First-principles data

## 4H-SiC, beryllium–titanium complex (BeSi–TiSi), 4H polytype, charge -1, spin 1/2, on the hexagonal site of Si and the quasi-cubic site of Si, about C1 symmetry, nucleus: Ti with 4 C at 1.95 to 2.06 Å, part of the defect, 4.42 Å from the atom with the most spin
DD-PBE0 on HSE06 geometries results
Voronoi spin population of the atom: 0.016 electrons